Calculated properties

MACE-MPA-0 (machine-learned potential) run on hexagonal Ti3Co2Au3 (P-62m, hexagonal) finished: V/N = 15.3 Å³ per atom
GGA-PBEsol run on rhombohedral Al2PAs (R-3m, rhombohedral) finished: m_e* = 0.18 m_0
LDA run on α-silver antimony sulfide (C2/c, monoclinic), starting from the monoclinic Cc structure finished: calculated minimum direct band gap = 0.952 eV; vs lab value: band gap = 1.7 eV (miargyrite)
r²SCAN run on tetragonal Ag2InSbSe4 (I-4m2, tetragonal), (001)-plane biaxial strain: +1% finished: density of states N(E) averaged over approximately E_F ± 0.2 eV = 0.237 states/eV per atom, strain energy = 1.917 meV per atom, avg. in-plane stress (+ = tension) = 1.284 GPa
HLE17 run on cubic BaSrAgSb (F-43m, cubic) finished: harmonic average of the effective mass of holes over crystal directions = 0.263 m_0, median optical transition energy = 1.316 eV
MACE-MPA-0 (machine-learned potential) run on rhombohedral K3AuS2 (R32, rhombohedral) (remark: doubtful: the cell is unstable against strain in DFT) finished: single-crystal elastic constant C11 = 16.13 GPa, single-crystal elastic constant C12 = 14.04 GPa, single-crystal elastic constant C13 = 10.73 GPa, single-crystal elastic constant C33 = 24.76 GPa, single-crystal elastic constant C44 = -5.80 GPa
HSE06+D3 run on Sn2PtS3Se3 (P3m1) finished: lattice parameter along the a axis = 3.687 Å, lattice constant c = 17.74 Å, ρ_calc = 6.088 g/cm3, average nearest-neighbor distance = 2.548 Å, minimum first-shell distance around Se = 2.480 Å, maximum distance from Se to its first-shell neighbors = 2.664 Å
HSE run on tetragonal Na2SiMoN4 (I-4, tetragonal), (001)-plane biaxial strain: +4.5% finished: m_e* = 1.00 m_0